We ran B2GP-PLYP-D3(BJ)//ωB97X-D3(BJ) on the gas-phase ion-pair formation e⁻ + HfCl3(NHtBu) → HfCl3⁻ + NHtBu⁺ (rearranged) + e⁻ (remark: not checked against measurements) and found that its thermochemical threshold at 0 K is 8.25 eV.
When gas-phase negative ion formation via e⁻ + AsCl2Br → AsClBr + Cl⁻ is calculated with B2GP-PLYP-D3(BJ)//ωB97X-D3(BJ) (remark: not checked against measurements), the thermochemical threshold at 0 K is -0.43 eV.
When the gas-phase dissociative electron attachment e⁻ + IMe → C5H7N2 (SMILES [CH2]n1[c-][n+](C)cc1) + H⁻ (parent molecule: 1,3-dimethylimidazol-2-ylidene) is calculated with PBE0-D3(BJ)//ωB97X-D3(BJ) (remark: not checked against measurements), the thermochemical threshold at 0 K is 3.31 eV.
We ran ωB97M-V//ωB97X-D3(BJ) on the gas-phase dissociative ionization e⁻ + SiH2(nPr) → SiH2⁺ + nPr + 2 e⁻ (remark: not checked against measurements) and found that its thermochemical threshold at 0 K is 11.54 eV.
We ran B2GP-PLYP-D3(BJ)//ωB97X-D3(BJ) on the gas-phase dissociative electron attachment e⁻ + SiEt4 → SiEt3 + C2H5⁻ (remark: not checked against measurements) and found that its thermochemical threshold at 0 K is 4.02 eV.
When the gas-phase dissociative electron attachment e⁻ + Ga(NHMe) → Ga⁻ + NHMe is calculated with ωB97M-V//ωB97X-D3(BJ) (remark: not checked against measurements; an atom's spin-orbit lowering may be too small), the thermochemical threshold at 0 K is 3.13 eV.
We ran ωB97M-V//ωB97X-D3(BJ) on the gas-phase ion-pair formation e⁻ + Mo(CO)2(PF3) → Mo(CO)2⁺ + PF3⁻ + e⁻ (remark: not checked against measurements; far from the other functionals) and found that its thermochemical threshold at 0 K is 9.30 eV.
We ran CCSD(T)//ωB97X-D3(BJ) on gas-phase negative ion formation via e⁻ + TaCl2Br2 → TaClBr2 + Cl⁻ (remark: not checked against measurements; a ground state's spin is unsure) and found that its thermochemical threshold at 0 K is 0.89 eV.
When gas-phase negative ion formation via e⁻ + Ru(O)H2 → Ru(O)H + H⁻ is calculated with r²SCAN-D4//ωB97X-D3(BJ) (remark: not checked against measurements), the thermochemical threshold at 0 K is 2.13 eV.
We ran r²SCAN-D4//ωB97X-D3(BJ) on gas-phase negative ion formation via e⁻ + MoBr2 → MoBr + Br⁻ (remark: not checked against measurements) and found that its thermochemical threshold at 0 K is 0.04 eV.
When ion-pair dissociation of gaseous Se(OH) into Se⁺ and OH⁻ by electron impact is calculated with PBE0-D3(BJ)//ωB97X-D3(BJ) (remark: not checked against measurements), the thermochemical threshold at 0 K is 10.97 eV.
When the appearance of F⁺ from gaseous WHF2 under electron impact (co-products: WHF + 2 e⁻) is calculated with CCSD(T)//ωB97X-D3(BJ) (remark: not checked against measurements; a ground state's spin is unsure), the thermochemical threshold at 0 K is 23.17 eV.
When the gas-phase ion-pair formation e⁻ + CH → C⁺ + H⁻ + e⁻ is calculated with PBE0-D3(BJ)//ωB97X-D3(BJ) (remark: not checked against measurements), the thermochemical threshold at 0 K is 14.34 eV.
When gas-phase negative ion formation via e⁻ + C2F3I → CF2CI + F⁻ (parent molecule: trifluoroiodoethylene) is calculated with ωB97M-V//ωB97X-D3(BJ) (remark: not checked against measurements), the thermochemical threshold at 0 K is 1.63 eV.
We ran CCSD(T)//ωB97X-D3(BJ) on gas-phase formation of the bare Cu⁺ ion via e⁻ + Cu(CO) → Cu⁺ + CO + 2e⁻ (remark: not checked against measurements) and found that its thermochemical threshold at 0 K is 8.17 eV.
When the gas-phase ion-pair formation e⁻ + GeMe(OMe) → GeMe⁺ + OCH3⁻ + e⁻ is calculated with ωB97M-V//ωB97X-D3(BJ) (remark: not checked against measurements), the thermochemical threshold at 0 K is 9.25 eV.
When the dissociative attachment process e + CF2ClI → I + CF2Cl⁻ in the gas phase is calculated with PBE0-D3(BJ)//ωB97X-D3(BJ) (remark: not checked against measurements), the thermochemical threshold at 0 K is 0.20 eV.
When the gas-phase dissociative electron attachment e⁻ + ZnMe(CF3) → Zn(CF3) + CH3⁻ is calculated with B2GP-PLYP-D3(BJ)//ωB97X-D3(BJ) (remark: not checked against measurements), the thermochemical threshold at 0 K is 3.15 eV.
When the appearance of F⁺ from gaseous CF2ICF2I under electron impact (co-products: CF2ICFI + 2 e⁻) (parent molecule: tetrafluoro-1,2-diiodoethane) is calculated with ωB97M-V//ωB97X-D3(BJ), the thermochemical threshold at 0 K is 22.27 eV.
We ran B2GP-PLYP-D3(BJ)//ωB97X-D3(BJ) on gas-phase dissociative attachment (e + SeO2(OH) → OH + SeO2⁻) (remark: not checked against measurements) and found that its thermochemical threshold at 0 K is -0.98 eV.
When the electron-induced heterolytic cleavage SOCl → SO⁺ + Cl⁻ in the gas phase is calculated with r²SCAN-D4//ωB97X-D3(BJ) (remark: not checked against measurements), the thermochemical threshold at 0 K is 9.46 eV.
We ran CCSD(T)//ωB97X-D3(BJ) on the gas-phase dissociative electron attachment e⁻ + GeMe3Cl → GeMe2Cl + CH3⁻ (remark: not checked against measurements) and found that its thermochemical threshold at 0 K is 3.42 eV.
When the gas-phase dissociative electron attachment e⁻ + Al(OH) → Al + OH⁻ is calculated with PBE0-D3(BJ)//ωB97X-D3(BJ) (remark: not checked against measurements), the thermochemical threshold at 0 K is 3.82 eV.
When the gas-phase dissociative ionization e⁻ + SbH2(tBu) → SbH(tBu)⁺ (rearranged) + H + 2 e⁻ is calculated with PBE0-D3(BJ)//ωB97X-D3(BJ) (remark: not checked against measurements), the thermochemical threshold at 0 K is 10.21 eV.
When the gas-phase dissociative electron attachment e⁻ + ZnCpCl → ZnCl + Cp⁻ is calculated with ωB97M-V//ωB97X-D3(BJ) (remark: not checked against measurements), the thermochemical threshold at 0 K is 1.14 eV.
We ran ωB97M-V//ωB97X-D3(BJ) on the gas-phase dissociative electron attachment e⁻ + CoCp(C2H4)2 → CoCp(C2H4)⁻ + C2H4 (remark: not checked against measurements; the double hybrid and the other functionals disagree) and found that its thermochemical threshold at 0 K is -0.09 eV.
We ran r²SCAN-D4//ωB97X-D3(BJ) on the dissociative attachment process e + MoSF2 → F + MoSF⁻ in the gas phase (remark: not checked against measurements; a ground state's spin is unsure) and found that its thermochemical threshold at 0 K is 3.76 eV.
When the dissociative attachment process e + RuO2F2 → O + RuOF2⁻ in the gas phase is calculated with CCSD(T)//ωB97X-D3(BJ) (remark: not checked against measurements; a large triples correction), the thermochemical threshold at 0 K is 1.16 eV.
We ran PBE0-D3(BJ)//ωB97X-D3(BJ) on the gas-phase ion-pair formation e⁻ + Mo(NtBu)Cl2 → MoCl2⁻ + NtBu⁺ (rearranged) + e⁻ (remark: not checked against measurements) and found that its thermochemical threshold at 0 K is 8.33 eV.
When the gas-phase ion-pair formation e⁻ + Rh(MeCp)(C2H4) → Rh(C2H4)⁺ + MeCp⁻ + e⁻ is calculated with ωB97M-V//ωB97X-D3(BJ) (remark: not checked against measurements), the thermochemical threshold at 0 K is 8.56 eV.
When the electron-induced heterolytic cleavage FeBr(CO) → Fe(CO)⁺ + Br⁻ in the gas phase is calculated with ωB97M-V//ωB97X-D3(BJ) (remark: not checked against measurements; unsure, as CCSD(T) disagrees), the thermochemical threshold at 0 K is 7.43 eV.
When gas-phase dissociative attachment (e + Sb(CF3)Cl2 → CF3 + SbCl2⁻) is calculated with ωB97M-V//ωB97X-D3(BJ) (remark: not checked against measurements; a ground state's spin is unsure), the thermochemical threshold at 0 K is 0.42 eV.